H adsorbed on clean Ru(0001), coverage 11.9 nm⁻², 0.76 nm² cell by r2SCAN+rVV10 (remark: from a provisional projection) → mean H-Ru ICOHP (added H bonded to 3 Ru, in an fcc hollow) -1.60 eV, mean H-Ru bond order ICOBI (added H bonded to 3 Ru, in an fcc hollow) 0.23